crystal, symmetry, functional, result, experiment
Ba2CeWO6, R-3, r2SCAN+U, density 7.31 g/cc; energy relative to the most stable decomposition products 22 meV/atom, -
ZrMn6Fe2Sn4, P6/mmm, r2SCAN, density 7.31 g/cc; energy relative to the most stable decomposition products 163 meV/atom; E_coh 3.62 eV atom⁻¹; DOS(EF) 0.48 per eV per atom, -
PBr4Cl, P-43m, r2SCAN+D4, density 3.14 g/cc; energy relative to the most stable decomposition products 17 meV/atom, -
ScFeSi, Pnma, PBE, density 4.85 g/cc; energy relative to the most stable decomposition products 8 meV/atom; E_coh 5.21 eV atom⁻¹; DOS(EF) 1.17 per eV per atom, -
KCaCl3, R3c, r2SCAN+rVV10, density 2.13 g/cc; energy relative to the most stable decomposition products 23 meV/atom; E_coh 4.03 eV atom⁻¹, "KCaCl3 (chlorocalcite (orthorhombic), Pnma): density 2.16 g/cm³"
CsHgAs, P63/mmc, HSEsol, density 6.66 g/cc; energy relative to the most stable decomposition products -44 meV/atom, -
Cs2MnAuCl6, I4/mmm, r2SCAN+U, density 4.16 g/cc; energy relative to the most stable decomposition products 65 meV/atom, -
P4S5I2, P1, r2SCAN+rVV10, density 2.77 g/cc; energy relative to the most stable decomposition products 95 meV/atom; E_coh 3.04 eV atom⁻¹, -